Computed values

r2SCAN+rVV10 run on clean (111) surface of iridium, Si atom (in C8H20N2Si; bonded to 2 N, and to 2 Ir of the surface) of reacted SiH2(NEt2)2 (split into C8H20N2Si (on Ir) and 2 × H (on Ir)), at a coverage of 0.63/nm² (remark: other products may be lower) finished: d_min(Si–N) = 1.72 Å, max. Si-N bond distance = 1.82 Å, shortest Si–Ir bond length to the surface = 2.31 Å, longest Si–Ir bond length to the surface = 2.33 Å, perpendicular height above the outermost heavy atom of the adsorbate-free substrate = 2.0 Å
HSE06 hybrid DFT run on bixbyite In2O3 [Ia-3], point defect Te(O), spin-1/2 center with charge +1 and roughly C1 symmetry (remark: this charge is never the stable one) finished: sum of In atomic spin populations = 0.13 electrons, sum of O atomic spin populations = 0.51 electrons, sum of Te atomic spin populations = 0.36 electrons
r2SCAN+rVV10 run on initially clean α-Al2O3(1-102) surface after adsorption of 8.2 HBr molecules per nm², 1.22 nm² supercell (remark: a rebuilt layer, which a real surface needn't reach; from a provisional projection) finished: average ICOHP of the intact O–Al back bonds before surface modification (lifted surface O bonded to 1 added H) = -6.09 eV, ⟨ICOHP⟩ of intact O–Al back bonds after modification (lifted surface O carrying 1 added H) = -4.97 eV
TASK on r2SCAN geometries run on 4H-SiC (P63mc) with Sb on 0.781% of the C sites (3.8×10²⁰ cm⁻³), periodic array of neutral dopants, site beside 4 Si (hexagonal), at the undoped r2SCAN lattice, site symmetry 3m, no spin-orbit coupling (remark: not checked against measurements; another form is close in energy, and other methods may prefer it; the valence band edge is ill-defined) finished: computed mean in-gap impurity-band position ⟨EIB⟩ − E_VBM = 0.21 eV, computed onset of the in-gap impurity band (VBM set to zero) = 0.04 eV, computed in-gap impurity band maximum above the valence band edge = 0.32 eV, fractional occupancy f of the in-gap impurity band = 100 %, Sb-projected weight of the in-gap impurity band = 26 %, contribution from the neighbours of Sb to the impurity band in the band gap = 10 %
r2SCAN meta-GGA run on 2H-MoS2, nearest-neighbor F(S)–N(S) pair, 2H polytype, at the measured lattice, charge 0, C3v symmetry, local vibrational mode: the 2nd highest of 3, 2-fold degenerate finished: harmonic vibrational frequency = 608 1/cm, ω_harm (reduced displacement set for functional comparison) = 610 1/cm, localised-mode wavenumber in the harmonic approximation for ¹⁵N rather than ¹⁴N on the defect's N site = 589 1/cm
optB88-vdW//rev-vdW-DF2 run on reaction NiCp2(g) + 43/4 O2(g) → Ni(s) + 10 CO2(g) + 7/2 H2(g) + 3/2 H2O(g) (remark: this method missed its lab check, putting depositions too far uphill) finished: ΔE_elec of reaction = -45.43 eV, free energy change of the reaction at 200 °C, 1 bar of each gas = -47.20 eV, free energy change of the reaction at 300 °C, 1 bar of each gas = -47.52 eV, free energy change of the reaction at 400 °C, 1 bar of each gas = -47.85 eV
B3LYP-D4/C-PCM with no outer waters run on [Cu(C7H5O3)(OH)]⁻ in aqueous solution, linear, singlet, ligand bound by 1 carboxyl O, protonated at phenolic O; ligand, in any protonation state: salicylate finished: max. harmonic vib. freq. = 3797 1/cm
ωB97X-D3(BJ) run on reactant complex of the gas-phase ligand exchange Cu(iPr-amd) + BCl3 → CuCl + BCl2N(C(CH3)(NCH(CH3)2))(CH(CH3)2), singlet; iPr-amd: N,N'-diisopropylacetamidinate finished: entropy difference ΔS vs. free reactants (298 K, 1 bar) = -173.4 J/(mol K), additional inter-reactant Cu–B bond distance = 2.07 Å, Mayer bond index of the additional Cu–B bond joining the two reactants = 0.44, Hirshfeld charge of the first reactant fragment = 0.13 e
HSE06 hybrid DFT run on diamond cubic Si [Fd-3m], nearest-neighbor S(Si)–Sn(Si) pair, charge +1, spin 1/2, about C3v symmetry, nucleus: Si with 4 Si at 2.35 to 2.37 Å, 3.76 Å from the atom with the most spin, mean of 6 alike (remark: probably depends on the cell's size; the isotropic part lacks core polarization) finished: isotropic hyperfine interaction with the ²⁹Si nucleus = -14.6 MHz, anisotropic ²⁹Si hyperfine constant b (A∥ = a + 2b) = -0.85 MHz
G0W0@ωB97X-D3(BJ)//ωB97X-D3(BJ) run on gaseous SbClBr, name: bromochloroantimony (remark: not checked against measurements) finished: binding energy of occupied level 7 counted down from the HOMO, degenerate levels counted once = 12.1 eV, binding energy of occupied level 8 counted down from the HOMO, degenerate levels counted once = 12.6 eV, binding energy of occupied level 9 counted down from the HOMO, degenerate levels counted once = 13.3 eV, binding energy of occupied level 10 counted down from the HOMO, degenerate levels counted once = 17.3 eV, binding energy of occupied level 11 counted down from the HOMO, degenerate levels counted once = 18.2 eV, binding energy of occupied level 12 counted down from the HOMO, degenerate levels counted once = 24.2 eV
HSE06 hybrid DFT run on quartz (SiO2) [P3221], nearest-neighbor Zr(Si)–Zr(Si) pair, charge +1, spin 1/2, about C1 symmetry, nucleus: Si with 4 O at 1.60 to 1.62 Å, 3.26 Å from the atom with the most spin (remark: the isotropic part lacks core polarization) finished: isotropic hyperfine interaction with the ²⁹Si nucleus = 1.52 MHz, anisotropic ²⁹Si hyperfine constant b (A∥ = a + 2b) = -0.45 MHz
rev-vdW-DF2 run on substitutional Si–S vacancy complex, with Si at the W site, in freestanding monolayer 2H-WS2 finished: ground-state charge for electron chemical potential at midgap = 0.00 e